First-principles data

We ran r2SCAN on Cu2SiS3 (space group Cmc2_1) (remark: signs depend on the cell's orientation) and found that its Pockels coefficient (r23) is 0.07 pm/V.
When MgBe2Se3 (space group Cc) is calculated with r2SCAN (remark: signs depend on the cell's orientation), the Pockels coefficient (r13) is 0.06 pm/V and the Pockels coefficient (r23) is 0.02 pm/V.
When Be2GeSiN4 (space group I-4) is calculated with r2SCAN (remark: signs depend on the cell's orientation), the Pockels coefficient (r51) is 0.10 pm/V, the Pockels coefficient (r63) is 0.09 pm/V, the Pockels coefficient (r13) is 0.05 pm/V and the Pockels coefficient (r41) is 0.00 pm/V.
We ran r2SCAN on Lu2Si2O7 (space group P4_32_12) (remark: signs depend on the cell's orientation) and found that its Pockels coefficient (r41) is 0.02 pm/V.
When Al3InN4 (space group Cm) is calculated with r2SCAN (remark: signs depend on the cell's orientation), the Pockels coefficient (r13) is 0.92 pm/V, the Pockels coefficient (r51) is 0.85 pm/V, the Pockels coefficient (r11) is 0.72 pm/V, the Pockels coefficient (r21) is -0.67 pm/V, the Pockels coefficient (r53) is 0.57 pm/V and the Pockels coefficient (r33) is -0.48 pm/V.
We ran r²SCAN and r²SCAN+rVV10 on Mg2TeS (space group R3m) (remark: signs depend on the cell's orientation) and found that its Pockels coefficient (r22) is 0.16 pm/V.